Crystal & Symmetry & System & Method & Result \\
\hline
(010)-oriented Sc$_2$CoAs surface & No. 38 & film 10.7 angstroms in thickness & DFT (r2SCAN) & surface energy 1.35 J/m2 \\
La$_4$Zn$_4$Si$_3$Ge & No. 5 & - & hybrid DFT (HSE06) & formation energy -0.70 eV/atom \\